First-principles data

Q: What does PBE+D3(BJ) give for Zn2PBr (R3m)?
A: The theoretical density is 4.301 g/cm³, the average nearest-neighbor distance ⟨d_NN⟩ is 2.361 Å, the a-axis lattice constant is 3.985 Å, the lattice parameter c is 20.35 Å and the average nearest-neighbor distance at the 4-coordinate P site is 2.291 Å.

Task: estimate the r²SCAN result for Hf2ZrGe2O10 (R3m).
Answer: theoretical density 8.276 g/cm³, average nearest-neighbor distance ⟨d_NN⟩ 2.085 Å, a-axis lattice constant 3.509 Å, lattice parameter c 42.53 Å and average nearest-neighbor distance at the 8-coordinate Ge site 2.088 Å

Task: estimate the GGA-PBEsol result for ZrWGe (Ima2).
Answer: theoretical density 11.33 g/cm³, average nearest-neighbor distance ⟨d_NN⟩ 2.661 Å, a-axis lattice constant 5.269 Å, b-axis lattice constant 6.273 Å, lattice parameter c 6.164 Å and average nearest-neighbor distance at the 10-coordinate Ge site 2.673 Å

Q: What does GGA-PBEsol give for Be2CrCo (Fm-3m)?
A: The theoretical density is 5.781 g/cm³, the average nearest-neighbor distance ⟨d_NN⟩ is 2.291 Å, the a-axis lattice constant is 5.292 Å and the average nearest-neighbor distance at the 8-coordinate Cr site is 2.291 Å.

Task: estimate the GGA-PBE result for CdHgSeTe (P3m1).
Answer: theoretical density 6.453 g/cm³, average nearest-neighbor distance ⟨d_NN⟩ 2.739 Å, a-axis lattice constant 4.555 Å, lattice parameter c 7.441 Å and average nearest-neighbor distance at the 4-coordinate Hg site 2.788 Å

Task: estimate the GGA-PBEsol result for HFeO2 (Cm).
Answer: theoretical density 4.091 g/cm³, average nearest-neighbor distance ⟨d_NN⟩ 1.383 Å, a-axis lattice constant 5.304 Å, b-axis lattice constant 2.969 Å, lattice parameter c 4.872 Å and lattice parameter β (conventional cell) 109.9 °
When HFeO2 (goethite, Pnma) is measured, the density is 4.26 g/cm³ (X-ray density).

Q: What does GGA-PBEsol give for potassium lithium tantalum oxide (KLiTa2O6) (R3)?
A: The theoretical density is 6.792 g/cm³, the average nearest-neighbor distance ⟨d_NN⟩ is 2.018 Å, the a-axis lattice constant is 5.543 Å, the lattice parameter c is 13.89 Å and the average distance from the Ta site to its first coordination shell is 1.967 Å.

Task: estimate the GGA-PBEsol result for CuAl (Fd-3m).
Answer: theoretical density 5.596 g/cm³, average nearest-neighbor distance ⟨d_NN⟩ 2.594 Å, a-axis lattice constant 5.990 Å and average nearest-neighbor distance at the 8-coordinate Cu site 2.594 Å
When CuAl (η, C2/m) is measured, the density is 5.31 g/cm³.